DFT results

Q: What does HSE06 give for a neutral B-site vacancy (site 1 of 2) in tantalum niobium iron boride TaNbFe2B2 (Amm2, orthorhombic) (supercell of 30 atoms)?
A: The near-Fermi-level density of states (DOS, window half-width ≈ 0.4 eV) is 0.312 states/eV per atom, the near-E_F spin polarization is -25.11 %, the net magnetic moment of the simulation cell (spin only) is 23.68 μ_B and the largest atomic spin magnetic moment is 3.031 μ_B.

Task: estimate the r2SCAN result for Te replacing Br in copper gallium bromide CuGaBr4 (I-4, tetragonal) (on 1 of 20 sublattice sites).
Answer: substitution energy E_sub 1.67 eV

Task: estimate the LDA result for intermetallic Sr2AlInBi4 (Pmma, orthorhombic).
Answer: calculated E_g 0.00 eV

Q: What does r2SCAN give for diaboleite (H4Pb2CuO4Cl2)?
A: The largest atomic spin magnetic moment is 0.671 μ_B.

Task: estimate the HSE06 result for the (10-10) surface of magnesium copper phosphide MgCuP (P63mc, hexagonal) (10.2 Å thick).
Answer: conduction band minimum below the vacuum level 4.01 eV

Q: What does r2SCAN give for Ge replacing Sb in AgSbTe2 (I41/amd, tetragonal) (on 1 of 8 sublattice sites) (remark: doubtful: the k-mesh, or the interpolation on it, may be too coarse)?
A: The a-axis lattice constant is 8.611 Å and the cell length c is 12.09 Å.

Q: What does PBEsol give for an intermetallic MgSc5Ir4(110) slab (P4/mmm, tetragonal) (8.9 Å thick)?
A: The workfunction is 3.96 eV.

Q: What does PBEsol+DMFT give for the (100) surface of RuFeSi (Cmcm) (5.7 Å film)?
A: The largest screened d-shell local moment in the paramagnetic phase is 2.260 μ_B and the instantaneous d-shell moment (maximum over sites) is 2.590 μ_B.

Task: estimate the PBEsol result for intermetallic Hf3IrAu2Al3 (P-62m, hexagonal).
Answer: mean atomic volume 17.5 Å³/atom

Q: What does r2SCAN give for Cd replacing Pd in intermetallic Rh7Pd (Fm-3m, cubic) (on 1 of 4 sublattice sites)?
A: The a-axis lattice constant is 7.659 Å, the mean dopant–neighbour distance over the 12 closest atoms is 2.740 Å and the relative variation of the volume per atom is 0.886 %.

Q: What does WC give for the (010) surface of magnesium platinum silicide MgPt2Si2 (C2/m, monoclinic) (6.8 Å thick)?
A: The near-Fermi-level density of states (DOS, window half-width ≈ 0.2 eV) is 0.462 states/eV per atom.

Task: estimate the r2SCAN+SOC result for the (11-20) surface of Hf4AuSnN2 (P-6m2) (4.8 Å film).
Answer: workfunction 3.58 eV

Q: What does EAM (force field) give for intermetallic Fe2CoPt3 (P2/m, monoclinic)?
A: The mean atomic volume is 12.8 Å³/atom.

Q: What does PBEsol give for a TlAt(001) slab (Fm-3m, cubic) (3.5 Å thick)?
A: The conduction band minimum below the vacuum level is 2.95 eV.

Q: What does r2SCAN+D4 give for a neutral Ga-site vacancy (site 1 of 2) in indium gallium aluminum arsenide InGa2AlAs4 (Pmm2, orthorhombic) (supercell of 32 atoms) (remark: doubtful)?
A: The net magnetic moment of the simulation cell (spin only) is 0.032 μ_B and the largest atomic spin magnetic moment is 0.008 μ_B.

Task: estimate the PBEsol result for Ba replacing La (12-fold site) in intermetallic La3PdCu3 (C2, monoclinic) (on 1 of 15 sublattice sites).
Answer: substitution energy E_sub 0.76 eV

Task: estimate the PBEsol result for BiAg6PSe8 (F-43m, cubic).
Answer: mean atomic volume 25.9 Å³/atom

Task: estimate the PBEsol result for intermetallic Sc2Co2Zn (Immm, orthorhombic).
Answer: formation energy from the elements -0.37 eV/atom

Q: What does PBEsol give for the magnesium rhodium silicide MgRhSi2 (Cmcm, orthorhombic)?
A: The near-Fermi-level density of states (DOS, window half-width ≈ 0.2 eV) is 0.294 states/eV per atom, the G_Hill is 57.56 GPa, the Hill Young's modulus E_H is 150.6 GPa, the VRH Poisson's ratio is 0.308, the longitudinal sound speed in the polycrystalline material is 6.391 km s⁻¹ and the polycrystalline shear wave velocity is 3.365 km s⁻¹.

Task: estimate the rev-vdW-DF2 result for an intermetallic YScAg4(100) slab (Cmmm, orthorhombic) (10.2 Å thick).
Answer: workfunction 3.96 eV

Q: What does SCAN give for Ga replacing As in Ca3AsP2 (P-62m, hexagonal) (on 1 of 6 sublattice sites)?
A: The net magnetic moment of the simulation cell (spin only) is 2 μ_B and the largest atomic spin magnetic moment is 0.348 μ_B.

Q: What does optB88-vdW give for neutral antisite Cd on the Te sublattice (next to 4 Cd) in Zn3Cd5Se6Te2 (R3m, rhombohedral) (supercell of 48 atoms)?
A: The calculated energy of the lowest unoccupied state relative to the highest occupied state is 0.000 eV.

Task: estimate the HSEsol result for an intermetallic Au2CuZn4(0001) slab (R-3m, rhombohedral) (20.4 Å thick) (remark: doubtful: it includes the strain energy of another functional's geometry).
Answer: surface energy per unit area 0.93 J m-2

Q: What does r2SCAN+D3(BJ)-ATM give for a neutral Sc vacancy (12-fold site) in Mg3Sc4Rh (P4/mmm) (32-atom cell)?
A: The near-Fermi-level density of states (DOS, window half-width ≈ 0.4 eV) is 0.800 states/eV per atom, the near-E_F spin polarization is 5.64 % and the largest atomic spin magnetic moment is 0.448 μ_B.

Q: What does PET-MAD-S 1.6 (machine-learned potential) give for Sb replacing Si in magnesium yttrium silicide Mg2YSi2 (P2/m, monoclinic) (on 1 of 12 sublattice sites)?
A: The substitution energy E_sub is 0.29 eV.

Task: estimate the r2SCAN result for intermetallic Y2Pt2In3 (C2/m, monoclinic).
Answer: near-Fermi-level density of states (DOS, window half-width ≈ 0.4 eV) 0.574 states/eV per atom

Q: What does HISS+SOC give for a (10-10)-oriented film of indium bismuth oxide InBiO2 (≈9-Å-thick layer with the outermost Bi substituted by Au, indices in the ordered crystal's lattice basis) (remark: doubtful)?
A: The workfunction is 4.04 eV.

Q: What does r2SCAN give for a neutral In vacancy (next to 10 Ag and 2 Sb) in Ag10In3SnSb2 (Pm) (32-atom cell, from the pure elements)?
A: The defect formation enthalpy ΔH_f is 0.69 eV.

Task: estimate the HSE06 result for an intermetallic BaPtZn(11-20) slab (P-6m2, hexagonal) (17.5 Å thick).
Answer: calculated E_g 0.00 eV

Task: estimate the r2SCAN result for an intermetallic HfAuIn(110) slab (I4/mmm, tetragonal) (4.8 Å thick).
Answer: near-Fermi-level density of states (DOS, window half-width ≈ 0.2 eV) 0.809 states/eV per atom

Q: What does PBEsol give for an Al3Ga2As3Sb2(100) slab (I-4m2, tetragonal) (6.2 Å thick)?
A: The surface energy per unit area is 0.69 J m-2.

Q: What does HSE06 give for CdGeO3 (C2/c, monoclinic)?
A: The calculated E_g is 3.32 eV.